Computed values

| Formula | Symmetry | Functional | Result |
|---|---|---|---|
| CaZrC4 | P-1 | PBE | cell volume per atom 13.3 Å3/atom |
| ordered In0.5Ga0.5AlO3 | R3 | MACE-MPA-0 (machine-learned potential) | softest optical mode frequency at q = 0 (negative if unstable) 149.5 1/cm |